boron nitride (F-43m), N primary knock-on atom (PKA), bonded to 4 B, 184-atom cell at 0 K, kicked along [0.75 0.4 1], 54° from pointing at a bonded neighbour, on a line that passes 0.9 Å from the N atom 2.4 Å ahead, one trajectory after a recoil of 32.6 eV by r2SCAN molecular dynamics -> kinetic energy of the struck atom (at 2.66 fs) 28.08 eV, kinetic energy of the struck atom (at 3.74 fs) 24.73 eV, kinetic energy of the struck atom (at 5.46 fs) 19.30 eV, kinetic energy of the struck atom (at 8.05 fs) 12.25 eV, kinetic energy of the struck atom (at 12.15 fs) 6.60 eV, kinetic energy of the struck atom (at 17.72 fs) 3.37 eV
aluminium arsenide (F-43m), Al primary knock-on atom (PKA), bonded to 4 As, 144-atom cell at 0 K, kicked along [-1 -0.72 0.65], 11° from pointing at a bonded neighbour, on a line that passes 0.5 Å from the As atom 2.4 Å ahead, one trajectory after a recoil of 22.6 eV by r2SCAN molecular dynamics -> kinetic energy of the struck atom (at 37.59 fs) 1.64 eV, kinetic energy of the struck atom (at 54.05 fs) 2.63 eV, kinetic energy of the struck atom (at 81.35 fs) 2.11 eV, kinetic energy of the struck atom (at 123.89 fs) 0.81 eV, kinetic energy of the struck atom (at 182.15 fs) 0.06 eV, kinetic energy of the struck atom (at 272.01 fs) 1.00 eV
WSe2, recoiling W atom, 2H polytype, bonded to 6 Se, 150-atom cell at 0 K, at r2SCAN+rVV10's lattice, kicked along [-0.32 1 -0.68 -0.47], 16° from pointing at a bonded neighbour, on a line that passes 0.7 Å from the Se atom 2.4 Å ahead, one trajectory after a recoil of 29.7 eV by r2SCAN molecular dynamics -> kinetic energy of the struck atom (at 94.43 fs) 3.71 eV, kinetic energy of the struck atom (at 142.3 fs) 1.89 eV, kinetic energy of the struck atom (at 209.8 fs) 0.71 eV, kinetic energy of the struck atom (at 318.81 fs) 0.07 eV, kinetic energy of the struck atom (at 469.8 fs) 0.23 eV, kinetic energy of the struck atom (at 709.74 fs) 0.06 eV
aluminum trifluoride, F primary knock-on atom (PKA), α-AlF3 structure, bonded to 2 Al, 176-atom cell at 0 K, kicked along [-0.58 -0.37 0.94 1], 82° from pointing at a bonded neighbour, on a line that passes 0.9 Å from the F atom 2.8 Å ahead, one trajectory after a recoil of 18.8 eV by r2SCAN molecular dynamics -> kinetic energy of the struck atom (at 3.26 fs) 18.18 eV, kinetic energy of the struck atom (at 4.07 fs) 17.82 eV, kinetic energy of the struck atom (at 6.54 fs) 16.25 eV, kinetic energy of the struck atom (at 9.08 fs) 13.81 eV, kinetic energy of the struck atom (at 13.71 fs) 7.61 eV, kinetic energy of the struck atom (at 21.17 fs) 3.64 eV
gallium monophosphide (F-43m), P primary knock-on atom (PKA), bonded to 4 Ga, 144-atom cell at 0 K, kicked along [-0.08 -1 -0.75], 33° from pointing at a bonded neighbour, on a line that passes 0.6 Å from the P atom 3.8 Å ahead, one trajectory after a recoil of 20.6 eV by r2SCAN molecular dynamics -> kinetic energy of the struck atom (at 4 fs) 19.12 eV, kinetic energy of the struck atom (at 5.03 fs) 18.20 eV, kinetic energy of the struck atom (at 8.32 fs) 14.06 eV, kinetic energy of the struck atom (at 12.14 fs) 10.49 eV, kinetic energy of the struck atom (at 17.69 fs) 11.10 eV, kinetic energy of the struck atom (at 26.01 fs) 9.05 eV
antimony tritelluride, Te primary knock-on atom (PKA), tetradymite structure, bonded to 6 Sb, 140-atom cell at 0 K, at r2SCAN+rVV10's lattice, kicked along [0.07 -1 0.93 0.13], 47° from pointing at a bonded neighbour, on a line that passes 1.9 Å from the Te atom 4.0 Å ahead, one trajectory after a recoil of 13.1 eV by r2SCAN molecular dynamics -> kinetic energy of the struck atom (at 80.19 fs) 3.22 eV, kinetic energy of the struck atom (at 120 fs) 0.09 eV, kinetic energy of the struck atom (at 176.9 fs) 0.37 eV, kinetic energy of the struck atom (at 266.9 fs) 0.51 eV, kinetic energy of the struck atom (at 394.4 fs) 0.13 eV, kinetic energy of the struck atom (at 589.4 fs) 0.22 eV
disilicon dinitride oxide, N primary knock-on atom (PKA), sinoite structure, axes c < b < a, bonded to 3 Si, 200-atom cell at 0 K, kicked along [-0.36 -1 0.1], 69° from pointing at a bonded neighbour, on a line that passes 0.2 Å from the O atom 4.1 Å ahead, one trajectory after a recoil of 17.2 eV by r2SCAN molecular dynamics -> kinetic energy of the struck atom (at 2.92 fs) 15.72 eV, kinetic energy of the struck atom (at 3.66 fs) 15.09 eV, kinetic energy of the struck atom (at 5.15 fs) 13.73 eV, kinetic energy of the struck atom (at 8.31 fs) 10.71 eV, kinetic energy of the struck atom (at 11.83 fs) 7.48 eV, kinetic energy of the struck atom (at 17.13 fs) 4.32 eV
aluminium nitride (P6_3mc), Al primary knock-on atom (PKA), wurtzite structure, bonded to 4 N, 192-atom cell at 0 K, kicked about 3° off [000-1], 69° from pointing at a bonded neighbour, on a line that passes 0.2 Å from the N atom 3.1 Å ahead, one trajectory after a recoil of 106 eV by r2SCAN molecular dynamics -> kinetic energy of the struck atom (at 3.27 fs) 102.23 eV, kinetic energy of the struck atom (at 4.93 fs) 97.56 eV, kinetic energy of the struck atom (at 7.05 fs) 77.28 eV, kinetic energy of the struck atom (at 10.8 fs) 8.65 eV, kinetic energy of the struck atom (at 16.19 fs) 3.86 eV, kinetic energy of the struck atom (at 23.91 fs) 2.65 eV